Simulation summary

Calculations on a single H atom on a freestanding 1H-WSe2 monolayer with one Se vacancy in the top surface (where it lands from below) with r2SCAN+rVV10 yield a height above the sheet's mid-plane of -3.09 Å, a partial charge on H (Bader) of -0.02 e, an on-site magnetic moment of H within the PAW radius of 0.00 Bohr magnetons, a distance from the guest H to the nearest Se atom in the sheet of 1.50 Å, a maximum displacement d_max of any atom in the sheet of 0.24 Å and a total magnetic moment of 1 Bohr magnetons.
Calculations on O vacancy decorated with 2 H atoms near the amorphous HfO2/amorphous SiO2 interface (a-HfO2 side of interface 1, d = 2.0 Å) with TASK (remark: one site in one model; a metastable level in HSE06; the passivant doesn't stay bonded at the defect; the defect moves or rebonds away from this site; an unsure charge correction; the same calculation in HSE06 missed its lab check) yield a (+4/+3) charge transition level above the a-HfO2 VBM of 4.09 eV.
Calculations on the reaction O-Ta(NtBu)(NEt2)2* + H2O → O-Ta(NtBu)(NEt2)(OH)* + HNEt2 (co-reactant's ligand exchange; following O-H* + Ta(NtBu)(NEt2)3 → O-Ta(NtBu)(NEt2)2* + HNEt2; the grafted Ta is bonded to two O of the surface) on hydroxylated m-HfO2(-111) with 2.3 terminal and 2.3 bridging OH groups per nm² (in-plane supercell area 1.31 nm²) with RPBE//r2SCAN+rVV10 (remark: r2SCAN+rVV10 missed its lab check on barriers; a higher saddle may lie on the way; the barrier may be largely the molecule's release from another site) yield an activation barrier from the adsorbed state of 0.74 eV, a transition-state energy relative to the separated reactants of 0.25 eV and a barrier for the back reaction out of an intermediate of 1.03 eV.
With r2SCAN meta-GGA, we obtain for Sn_{C} in hexagonal WC (tungsten monocarbide) in P-6m2 (remark: not checked against measurements) a dissolution energy of Sn with bulk Sn and diamond as reference states of 9.97 eV.
Calculations on N_{O}-Si_{La} in hexagonal lanthanum(III) oxide in P-3m1 (charge state +3, total spin 1/2, O site with CN = 4 (avg. O–La 2.39 Å), point group ≈ C1) with r2SCAN on HSE06 geometries yield a N↑ − N↓ summed over all La atoms of 0.01 electrons, a N↑ − N↓ summed over all N atoms of 0.63 electrons, a N↑ − N↓ summed over all O atoms of 0.35 electrons and a N↑ − N↓ summed over all Si atoms of 0.00 electrons.
With r2SCAN+rVV10, we obtain for Mo-site Bi in free-standing 2H-MoSe2 single layer (remark: not checked against measurements) a formation energy when neutral (from solid Bi and bcc Mo) of 5.17 eV.
With ωB97M-V//ωB97X-D3(BJ), we obtain for gaseous SeH(NHtBu) (name: (tert-butylamido)hydridoselenium) a contribution of selenium 4p atomic orbitals to the molecular orbital that loses an electron on vertical ionization of 94 % and an RMS radius of the orbital vacated by vertical ionization of 1.5 Å.
With LAK on r2SCAN geometries, we obtain for a Ga atom (bonded to 4 O; 3.55 Å from the defect) at an O vacancy holding one H (charge -1; as H on metal; the missing O was bonded to 1 In and 2 Ga; nearest metals Ga at 1.3 Å, Ga at 1.8 Å, In at 2.4 Å, Ga at 3.1 Å and Ga at 3.6 Å) in In-Ga-O in the amorphous phase (In:Ga at. ratio 1:5) (remark: such values missed their lab check; a learned potential made the glass; the structure isn't a minimum in HSE06; it may ionize in a larger cell; metals trap two of the electrons, and in HSE06 such forms are almost never as stable as charge +1) a ⁷¹Ga quadrupolar coupling constant C_Q of 20.9 MHz.
Calculations on Si_C near the nitrided SiO2/4H-SiC(11-20) interface (4H-SiC side of interface 2, depth 2.1 Å, site with 4 Si neighbors) with HISS (remark: one site in one model; shallow levels aren't counted) yield a thermodynamically stable charge state with E_F at the 4H-SiC valence band maximum of 2 e and a stable defect charge in the n-type limit (E_F = E_CBM) of 4H-SiC of 0.00 e.
Calculations on Zr migration by the vacancy mechanism in V2N in P-31m (on V's site, paired with a vacancy of V) with r2SCAN meta-GGA yield a Q_Bader(Zr), lowest-energy state of 1.40 e, a magnetic moment of Zr in the lowest-energy state of 0 Bohr magnetons, a relaxation volume in the lowest-energy state of 4.9 Å^3 and a minimum Zr-N distance in the ground state of 2.08 Å.
Calculations on gaseous Sn(vinyl)4 (name: tetravinyltin) with G0W0@ωB97X-D3(BJ)//ωB97X-D3(BJ) (remark: not checked against measurements) yield an E_B of occupied level 8 (numbered from the HOMO, degenerate levels grouped) of 15.5 eV, an E_B of occupied level 9 (numbered from the HOMO, degenerate levels grouped) of 16.4 eV, an E_B of occupied level 10 (numbered from the HOMO, degenerate levels grouped) of 18.6 eV, an E_B of occupied level 11 (numbered from the HOMO, degenerate levels grouped) of 19.1 eV and an E_B of occupied level 12 (numbered from the HOMO, degenerate levels grouped) of 23.9 eV.
Calculations on N_{P}-P_{In} in zinc-blende indium monophosphide (charge 0, atom: N with 3 In at 2.12 Å, part of the defect) with HSE06 ΔSCF on r2SCAN geometries (remark: such values missed their lab check; one k-point can split like atoms by about 0.3 eV) yield a N 1s core-level binding energy shift relative to substitutional N on the P site in charge state 0 of -1.38 eV.
Calculations on the gas-phase protolysis SiH(N(CH3)2)3 + N2H4 → Si(N(CH3)2)3(NHNH2) + H2 with PW6B95-D3(BJ)//ωB97X-D3(BJ) yield a reaction enthalpy ΔH_r (298 K) of -60.1 kJ mol⁻¹.
Calculations on the reaction TiCpCl3(g) + 2 (CH3)3CNH2(g) → TiN(s) + CpH(g) + CH3C(CH2)CH3(g) + CH3C(CH3)NH(g) + CH3(g) + 3 HCl(g) with optB88-vdW//rev-vdW-DF2 (remark: this method missed its lab check, putting depositions too far uphill) yield a ZPE-uncorrected reaction energy (electronic energies only) of 5.55 eV, a Gibbs reaction energy at 200 °C, all gases at 1 bar each of 2.03 eV, a Gibbs reaction energy at 300 °C, all gases at 1 bar each of 1.43 eV and a Gibbs reaction energy at 400 °C, all gases at 1 bar each of 0.84 eV.
With HSE06 ΔSCF on r2SCAN geometries, we obtain for C on B's site next to N on B's site in h-BN in P63/mmc (at the measured lattice, charge -1, atom: C with 3 N at 1.28 to 1.42 Å, part of the defect) (remark: such values missed their lab check) a C 1s core-level binding energy shift relative to substitutional C on the N site in charge state -1 of 6.18 eV.
With HSE06 on r2SCAN geometries, we obtain for an O atom (bonded to 4 In; to 3 In and 1 Ga without the defect; 3.94 Å from the defect) at interstitial H (charge -1; as a hydroxyl; nearest metals In at 2.5 Å, Ga at 2.7 Å, In at 2.8 Å, In at 2.8 Å and Ga at 2.9 Å) in In-Ga-O in the amorphous phase (In:Ga at. ratio 2:1) (remark: such values missed their lab check; a learned potential made the glass; it may ionize in a larger cell; metals trap two of the electrons, and in HSE06 such forms are almost never as stable as charge +1; includes a lasting rearrangement of the glass) a ¹⁷O QCC (C_Q) of 1.86 MHz.
Calculations on Mo_{In} in zinc-blende indium monoarsenide (q = +1, spin state 2S = 2) with GGA-PBEsol (remark: the host's gap nearly or wholly closes in this functional) yield an isotropic on-site force constant of Mo of 14.2 eV/Å².
Calculations on migration of Ni vacancies along the (101) twin boundary in NiSi with the MnP structure with RPBE (remark: not checked against measurements) yield a migration energy along [010] of 0.53 eV, a migration energy along [-101] of 0.95 eV, a migration barrier along the easiest direction, referenced to bulk of -1.30 eV and a migration barrier in the easiest direction minus the bulk's, plus the segregation energy of -1.39 eV.
Calculations on an O atom (bonded to 1 In and 2 Ga; 3.00 Å from the defect) at an O vacancy (charge +2; the missing O was bonded to 1 In, 2 Ga and 1 Zn; nearest metals In at 1.9 Å, Ga at 2.2 Å, Zn at 2.2 Å, Ga at 2.3 Å and Zn at 2.9 Å) in amorphous oxide with a metal composition of In:Ga:Zn = 2:1:1 with LAK on r2SCAN geometries (remark: such values missed their lab check; a learned potential made the glass) yield a ¹⁷O QCC (C_Q) of 4.59 MHz.
Calculations on the band of the wag of CH2 bonded to C and N (3 modes per cell) at the reacting site after the step Si-H* + Hf(NEtMe)4 → Si-Hf(NEtMe)3* + HNEtMe on dimerized 2×1 (100) surface of Si0.5Ge0.5 with one hydrogen atom chemisorbed on each dimer atom (1.2 nm² per periodic cell) with GGA-PBEsol (remark: not checked against measurements; one random arrangement of the alloy; the product may have lower forms) yield an infrared intensity I_⊥ (per cell, field perpendicular to the surface plane) of 7.4 km/mol.
With ωB97X-D3(BJ), we obtain for the gas-phase TiH3Cl···BH3 adduct formed prior to ligand exchange to TiH4 and BH2Cl (in the singlet electronic state) a r_Ti–Cl (bond cleaved in the reaction) of 2.18 Å, a Ti–Cl Mayer BO (bond cleaved in the reaction) of 1.12, a r_B–H (bond cleaved in the reaction) of 1.27 Å, a B–H Mayer BO (bond cleaved in the reaction) of 0.67, a d(Ti–H) for the bond formed by the reaction of 1.92 Å and a Mayer bond order (MBO) of the Ti–H bond created during the reaction of 0.30.
Calculations on perovskite CaTiO3 with 1 Na for Ca and 1 Ta for Ti in 8 formula units (one quasi-random cell, stress-free) with r2SCAN+rVV10 (remark: not checked against measurements; the perovskite cell's tilts and polarity may come from its cation order) yield a relative energy ΔE referenced to 0.875 perovskite CaTiO3 and 0.125 perovskite NaTaO3 of 26.7 meV per formula unit.
With r2SCAN+rVV10, we obtain for antipolar o-HfO2 (Pbca) with uncompensated V_O on 1.56% of O sites (Hf32O63 supercell in its lowest-energy orientation, clamped to the 0% biaxially strained (001) plane of the polar phase) a cell volume per cation of 32.75 Å^3 and a mean of the two in-plane normal stresses (positive in tension) of -0.4 GPa.
Calculations on the gas-phase protolysis Sc(Me-amd)Cp2 + HCOOH → Sc(Me-amd)(HCOO)Cp + CpH (Me-amd: N,N'-dimethylacetamidinate) with ωB97X-D3(BJ) yield a bond length r(Sc–C) (reactant 1, reacting bond) of 2.47 Å, a MBO of the reacting Sc–C bond in reactant 1 of 1.74, a Hirshfeld charge of Sc in the first reactant of 0.42 e, a reacting H-O bond distance in reactant 2 of 0.97 Å and a Mayer bond order (MBO) of the reactive H–O bond in the second reactant of 0.95.